Calculated properties

crystal  case  functional  remark  result
bare Si(100)-p(2×2) surface with asymmetric dimers  one impact of a neutral 5 eV F atom, impacting along the normal, in-plane distances 1.79 Å from the uppermost Si and 0.84 Å from an Si 1.4 Å below the top, at 0 K  PBEsol on r2SCAN geometries  not checked against measurements; one trajectory, not a mean; too near zero to tell its sign  long-term energy change, relaxed F-bearing slab and sputtered species at rest, relative to the intact slab plus the free F projectile -1.48 eV
Cl-covered GaN(0001), θ = 0.75 per top Ga atom  one impact of a neutral 15 eV Ar atom, normal incidence, aimed 0.1 Å from the highest Ga atom, on a line passing 1.78 Å from an Cl 1.8 Å above the top and 1.85 Å from an Cl 1.8 Å above the top, slab at 0 K  RPBE on r2SCAN geometries  not checked against measurements; one trajectory, not a mean; too near zero to tell its sign  E_final − E_initial (relaxed slab + outgoing species at rest vs. untouched slab + free projectile) -0.03 eV